We ran r²SCAN on Ba1 Mg1 Te3 (P21/c, No. 14) and found that its formation energy is -1.2 eV/atom.
When Cu2 O3 Zr1 (Pnna, No. 52) is calculated with r²SCAN, the magnetic moment is 0.0 μB/atom.
We ran r²SCAN on Al6 Be1 Na1 Ni4 O18 (P21/m, No. 11) and found that its formation energy is -2.3 eV/atom.
We ran r²SCAN on As1 Au1 In2 Te2 (I-42m, No. 121) and found that its calculated least direct gap is 1.07 eV.
When La3RhSe2 (P-3m1) is calculated with the RPA on formation and cohesion (on r2SCAN's orbitals), the formation energy by the RPA is -1.59 eV per atom.
We ran r2SCAN+rVV10 on molybdenum dioxide (MoO2) (P21/c, No. 14) and found that its calculated least direct gap is 0.23 eV.
When Ca1 Nb4 Pd2 (P1, No. 1) is calculated with r²SCAN, the density is 8.05 g/cm³, the energy above competing phases is 46 meV/atom, the cohesive energy is 5.41 eV/atom and the states at Fermi level is 0.93 per eV per atom.
We ran r2SCAN+rVV10 on Lu1 Os1 Te4 Tm4 (Cm, No. 8) (remark: 4f moments left out; the magnetic order is undecided) and found that its magnetic moment is 0.1 μB/atom.